Computed values

r2SCAN meta-GGA gives monoclinic NaBSe₂ in C2/m, no. 12 a shear modulus of 6 GPa and a modulus of elasticity in tension of 15 GPa.
r2SCAN+rVV10 gives InS in R-3m a shear modulus of 22.9 GPa and a modulus of elasticity in tension of 60.4 GPa.
r2SCAN meta-GGA gives tetragonal Ti₂CuAl₅ intermetallic in P4/mmm, no. 123 a shear modulus of 90 GPa and a modulus of elasticity in tension of 216 GPa.
DFT (PBE) predicts that orthorhombic HfBe intermetallic in Cmcm, no. 63 has a shear modulus of 68 GPa and a modulus of elasticity in tension of 171 GPa.